[r2SCAN] Si2GeSn (P-6m2, hexagonal) (remark: doubtful): density of states within about 0.4 eV of the Fermi level = 0.100 states/eV per atom
[LDA] ScNi2Si2 (I4/mmm, tetragonal), neutral V_Ni, 25-atom supercell (remark: doubtful: the average over energy may be far from the value at the Fermi level itself, and can even change the other way): density of states within about 0.4 eV of the Fermi level = 0.619 states/eV per atom
[GFN1-xTB (tight binding)] Si2CGe (Pmm2), Ga substituting for Si (next to 2 Ge and 2 Si), 1 in 16: density of states within about 0.4 eV of the Fermi level = 0.239 states/eV per atom
[LDA] A15 Nb3Sn (Pm-3n), Cd substituting for Sn, 1 in 8 (remark: doubtful): density of states within about 0.4 eV of the Fermi level = 1.129 states/eV per atom
[PBEsol] W3MoSi8 (P2/m, monoclinic): density of states within about 0.4 eV of the Fermi level = 0.123 states/eV per atom
[r2SCAN] Sn3WO8 (Immm, orthorhombic): density of states within about 0.4 eV of the Fermi level = 0.205 states/eV per atom, highest zone-centre vibration of the computed cell = 715.7 cm⁻¹
[PW91] NbMoN2 (Pmm2, orthorhombic): density of states within about 0.4 eV of the Fermi level = 0.391 states/eV per atom
[SCAN] CuBiOTe (P4/nmm): density of states within about 0.4 eV of the Fermi level = 0.125 states/eV per atom
[PW91] Li2AgSn (F-43m), Pd substituting for Ag, 1 in 8: density of states within about 0.4 eV of the Fermi level = 0.269 states/eV per atom
[PBEsol] Pd (palladium), neutral Pd_i, 27-atom supercell (remark: doubtful): density of states within about 0.4 eV of the Fermi level = 1.484 states/eV per atom
[PBEsol] CoPt2NiSi4 (Pm, monoclinic), Al_Ni, on 1 of 4 sublattice sites: density of states within about 0.4 eV of the Fermi level = 0.279 states/eV per atom
[vdW-DF2] Ba2CaPbNb4O12 (I4/mmm): density of states within about 0.4 eV of the Fermi level = 0.271 states/eV per atom
[SCAN] B20 NiSi (P213), Al substituting for Ni, 6.25% Al: density of states within about 0.4 eV of the Fermi level = 0.392 states/eV per atom
[PBE] iron triantimonide skutterudite, Ge_Sb, on 1 of 24 sublattice sites: density of states within about 0.4 eV of the Fermi level = 0.714 states/eV per atom, spin polarisation near the Fermi level = -59.12 %, net spin moment of the cell = 6.582 μB, largest spin moment on one atom = 1.096 μB
[PBEsol] ThGa (Pnma, orthorhombic), neutral V_Th (site 2 of 2), 32-atom supercell: density of states within about 0.4 eV of the Fermi level = 0.908 states/eV per atom
[r2SCAN] HfTiTa2Si8 (Pm), neutral Si vacancy (site 5 of 8), 24-atom cell: density of states within about 0.4 eV of the Fermi level = 0.282 states/eV per atom